With PET-OMAD-S (machine-learned potential), we obtain for Mo2IrCuAl2 intermetallic (space group F222) a Hill-averaged shear modulus G_H of 71.98 GPa, a Young's modulus E in the Hill approximation of 192.4 GPa, a VRH Poisson's ratio of 0.336, a polycrystalline longitudinal sound velocity of 5.555 km/s, a shear sound speed (polycrystalline) of 2.758 km/s and a Debye temperature from elastic constants of 376.4 K.
With DFT (r2SCAN), we obtain for La2Pt4ZnAg3 intermetallic (space group C222) a density of states within about 0.4 eV of the Fermi energy of 0.369 states/eV per atom, a highest phonon frequency at q = 0 for the cell used in the calculation of 181.6 cm⁻¹ and a mixing enthalpy with respect to I4/mmm LaPt2Zn2 and I4/mmm LaPt2Ag2 of 5.567 meV atom⁻¹.
Calculations on BaCuSn3 intermetallic (space group I4mm) with DFT (r2SCAN) yield a theoretical VBM–CBM gap of 0.00 eV.
With PET-MAD-S 1.6+D3(BJ) (machine-learned potential), we obtain for PbSi4C5 (space group I-4m2) a Hill-averaged shear modulus G_H of 138.9 GPa, a Young's modulus E in the Hill approximation of 335.4 GPa, a C11 of 423.4 GPa, a C12 of 30.55 GPa, a C13 of 121.8 GPa and a C33 of 321.4 GPa.